First-principles data

* SrLa4Pt4 in I4/m, (100) surface, 4.8 Å film: r²SCAN electronic density of states near the Fermi level (within about 0.2 eV) 0.727 states/eV per atom
* (1 1 0) NiO2F surface in C2221, no. 20, 7.9 Å film: GGA-PBEsol electronic density of states near the Fermi level (within about 0.2 eV) 0.502 states/eV per atom, near-EF spin polarization 20.15 %, largest atomic spin magnetic moment 0.657 μ_B
* Ti2NbMo3 in Amm2, no. 38: r²SCAN electronic density of states near the Fermi level (within about 0.2 eV) 0.838 states/eV per atom
* NiAgSe3, slab model of the (010) surface, about 12 Å thick (on the ordered crystal's own axes), with Te for the outermost Se: LDA electronic density of states near the Fermi level (within about 0.2 eV) 0.657 states/eV per atom
* NiAu2 in I4/mmm, (110) surface, 10.0 Å film: HSE electronic density of states near the Fermi level (within about 0.2 eV) 0.474 states/eV per atom
* CaPdPtGe2 in I-4m2, no. 119: optB88-vdW electronic density of states near the Fermi level (within about 0.2 eV) 0.517 states/eV per atom
* YAl in Cmcm, (001) surface, 11.0 Å film: HSE12+SOC electronic density of states near the Fermi level (within about 0.2 eV) 0.556 states/eV per atom
* (1 0 0) Ta2SnSe4 surface in Imm2, no. 44, 6.8 Å film: GGA-PBEsol electronic density of states near the Fermi level (within about 0.2 eV) 0.374 states/eV per atom
* TbGa2 in P6/mmm, no. 191: rev-vdW-DF2+U electronic density of states near the Fermi level (within about 0.2 eV) 0.460 states/eV per atom, Fermi-surface average of vF 5.764 10⁵ m/s, near-EF spin polarization -13.77 %, largest atomic spin magnetic moment 5.975 μ_B
* (11-20) CaSn2 surface in R-3m, no. 166, 11.1 Å film: GGA-PBEsol electronic density of states near the Fermi level (within about 0.2 eV) 0.676 states/eV per atom
* (1 1 0) HfNbIn surface in I4mm, no. 107, 17.5 Å film: GGA-PBEsol electronic density of states near the Fermi level (within about 0.2 eV) 1.303 states/eV per atom
* VIrAl2 in Fm-3m, no. 225: PBEsol+SOC electronic density of states near the Fermi level (within about 0.2 eV) 0.539 states/eV per atom, largest atomic spin magnetic moment 2.123 μ_B, largest magnitude of the atomic orbital moment μL 0.040 μ_B
* (0 1 0) Sc2SbBi surface in Pbcm, no. 57, 7.2 Å film: v2-sregTM electronic density of states near the Fermi level (within about 0.2 eV) 0.155 states/eV per atom
* Ni4Cu5 in I4/mmm, (101) surface, 9.5 Å film: r2SCAN+rVV10 electronic density of states near the Fermi level (within about 0.2 eV) 0.752 states/eV per atom, near-EF spin polarization -51.41 %, largest atomic spin magnetic moment 0.783 μ_B
* MnCoSe2 in P-4m2, no. 115: rVV10+SOC (remark: doubtful) electronic density of states near the Fermi level (within about 0.2 eV) 0.994 states/eV per atom, largest atomic spin magnetic moment 2.615 μ_B, largest magnitude of the atomic orbital moment μL 0.084 μ_B
* Hf4CN in Cmmm: HSE electronic density of states near the Fermi level (within about 0.2 eV) 0.315 states/eV per atom